With r2SCAN+rVV10, we obtain for a slab model of the monoclinic ZrO2 (100) surface (P21/c, free-standing, 6 cation layers) (at +3% biaxial strain, bare) (remark: this method missed its lab check) a percent change in the distance between cation planes 1 and 2 with respect to the bulk (counting inward from each surface and averaging the two) of -2.3 %, a percent change in the distance between cation planes 2 and 3 with respect to the bulk (counting inward from each surface and averaging the two) of 0.2 % and a percent change in the distance between cation planes 3 and 4 with respect to the bulk (counting inward from each surface and averaging the two) of -0.2 %.